Simulation summary

TlAu18Al17S36 in P-3m1 was studied in B3LYP, where its calculated band-gap energy (incl. SOC) equals 2.50 eV, its theoretical density equals 5.97 g/cm3 and its energy relative to competing phases equals 62 meV/atom.
Within DFT (r2SCAN), V8Ag7GdF48 in C2/m is found to have a theoretical density of 3.79 g/cm3, an energy relative to competing phases of 23 meV/atom and a crystal binding energy relative to isolated atoms of 4.32 eV/atom.
La2CsPS2 in R-3m was studied in hybrid DFT (HSE06), where its calculated E_gap equals 1.20 eV.
Within r2SCAN+U+rVV10, the (10-14) surface of alpha-NaFeO2 in R-3m is found to have an E_vac − E_VBM of 4.29 eV.
Within DFT (PBEsol), VCs3Te4 in Pnma is found to have a theoretical density of 4.64 g/cm3 and an energy relative to competing phases of -19 meV/atom.
Cr2Te4O11 in P2_1/c was studied in DFT (r2SCAN), where its theoretical density equals 5.11 g/cm3, its energy relative to competing phases equals -3 meV/atom and its crystal binding energy relative to isolated atoms equals 4.25 eV/atom.
A neutral vacant Li site (Va_Li) in In5Rh6Li in C2/m (Li-rich) was studied in DFT (r2SCAN), where its E_f equals 2.30 eV.
Within r2SCAN+rVV10, TlHf2GeTe2 in P63/mmc is found to have a magnetization M of 0.00 μB per atom.